DFT results

monoclinic Pt₃Pd₂Ni₃Si₄ (space group Pm), substitutional Ga impurity at the Si site (next to 2 Ni, 1 Pd and 4 Pt), sublattice concentration 1/8 by PBE -> substitution energy 0.4 eV
hexagonal WSiC₂ (space group P6₃mc) by r²SCAN+SOC -> density of states within about 0.2 eV of the Fermi level 0.321 states/eV per atom
tetragonal NbAs (space group I4₁md), substitutional Ta impurity at the Nb site, sublattice concentration 1/18 by PBEsol -> lattice constant a 3.440 Å, lattice constant c 11.59 Å, mean distance from the doped site to its 6 nearest neighbours 2.608 Å, change in volume per atom -0.022 %
HfNbCN (space group P-6m2), (11-20) surface, 3.7 Å film by PBEsol -> work function 2.9 eV